Simulation summary

Mg3HfTi2N6 (C2/m), (010) surface, 13.8 Å film by HSE06 => computed band gap 1.72 eV
tetragonal Hf2Ge(1 0 1) surface (I4/mcm), film thickness 10.2 Å by SCAN (remark: doubtful: it includes the strain energy of another functional's geometry) => surface energy 2.19 J/m²
orthorhombic CrIr5(1 1 0) surface (Amm2), film thickness 4.6 Å by PBEsol (remark: doubtful) => net moment 0.04 μB per atom
K2PdF3Br (Amm2), (010) surface, 9.9 Å film by HISS+SOC => electron affinity 2.96 eV
monoclinic SrAuO2 (C2/m) by DD-RSH-CAM => computed widest gap near the Fermi level 3.816 eV, computed gap between filled and empty levels 3.816 eV
YScSe2 (P-3m1) by optB88-vdW => density of states within about 0.4 eV of the Fermi level 0.660 states/eV per atom
Zn3Se2Te (P63mc), (10-10) surface, 10.6 Å film by MACE-MPA-0 (machine-learned potential) => surface energy 0.20 J/m²
tetragonal Ti5Si3 (I4/mcm), neutral interstitial boron atom (B(i)), Si-rich case, periodic cell with 32 atoms by r²SCAN => defect formation energy 0.57 eV
hexagonal MnPtGe (P-6m2) by PBEsol => density of states within about 0.2 eV of the Fermi level 0.472 states/eV per atom, mean Fermi velocity 4.662 10⁵ m/s, spin polarisation near the Fermi level -31.85 %, shear modulus (Hill average) 36.74 GPa, Young's modulus (Hill average) 102.1 GPa, elastic constant C11 248.2 GPa
Li3IrO4 (P-1), neutral Li vacancy (site 2 of 2), 32-atom cell by HSE06 (remark: doubtful) => net spin moment of the cell 1 μB
trigonal CaAu2AgZn2 (P-3m1), zinc-site lithium (Li(Zn)), 1/12 substitution by PBEsol => density of states within about 0.4 eV of the Fermi level 0.364 states/eV per atom
AgCl (P42/mnm), (100) surface, 10.6 Å film by PBEsol => surface energy 0.01 J/m²